Calculated properties

PET-OMAD-S (machine-learned potential) gives intermetallic TiTa (Cmmm, no. 65) an atomic volume of 17.0 A^3/atom.